Simulation summary

At the r²SCAN level, an In atom (bonded to 5 O at 2.06 to 2.32 Å) in InGaZnO4 in a low-density amorphous state at 4.75 g/cm³ (sample 3, generated by quenching, no defect introduced) (remark: such values missed their lab check, which had only other elements; a learned potential made the glass; the sign means little, as η is near 1) shows a C_Q(¹¹⁵In) of 195 MHz and an EFG asymmetry parameter η of 0.93.